formula & space group & case & theory & result \\
\hline
CIN & R3m & - & r2SCAN+D4 & theoretical lowest direct band-gap energy E$_{dir}$ 4.780 eV \\
TiCo$_8$ & I4/mmm & -1.6% [001] uniaxial strain & DFT-PBEsol & D(E) averaged from about 0.2 eV below to about 0.2 eV above E$_F$ 1.137 states/eV per atom; electron spin polarization in an energy window around E$_F$ -60.55 %; maximum local spin moment 1.378 μ_B; strain energy 1.539 meV/atom; axial stress under uniaxial loading (tensile positive) -2.645 GPa \\
C$_2$H$_6$N$_4$Se$_2$ & P2$_1$/c & at a pressure of 1.5 GPa & HSE06+D3 & theoretical lowest direct band-gap energy E$_{dir}$ 2.039 eV \\
Ti$_5$WZn$_2$ & I4/mmm & - & DFT (LDA) & cell volume per atom 15 A^3/atom \\